With PBEsol on HSE06 geometries, we obtain for Cd on Si's site in α-quartz SiO2 (space group P3221) (charge +1, spin 3/2, about C1 symmetry, nucleus: O with 2 Si at 1.61 to 1.63 Å, 5.04 Å from the atom with the most spin) (remark: a lower, rearranged state exists) an isotropic hyperfine interaction with the oxygen-17 nucleus of -1.22 MHz, a ¹⁷O dipolar hyperfine coupling T (A∥ = a_iso + 2T) of -7.23 MHz, a ¹⁷O quadrupole coupling constant of -4.57 MHz and a N↑ − N↓ in the atom's Voronoi cell of 0.129 electrons.